{"compound": "reactant complex of the gas-phase reaction Ti(N(CH3)2)4 + SiH(NH2)3 → TiH(N(CH3)2)3 + Si(NH2)3(N(CH3)2)", "system": "singlet; second reactant: a molecular model of a hydride on nitride; surface modeled: silicon nitride", "method": "PBE0-D3(BJ)//ωB97X-D3(BJ)", "remark": "not checked against measurements", "enthalpy change from the free reactants at 298 K [kJ/mol]": -8.3}
{"compound": "Cu substituting for Si at the Σ13 (510)[001] symmetric tilt grain boundary in diamond-cubic Si", "system": "charge 0, one solute atom per 1.51 nm²", "method": "DFT-PBEsol", "remark": "not checked against measurements", "min E_seg vs. substitutional solute in bulk Si (E_seg < 0: segregation favored) [eV]": -0.76}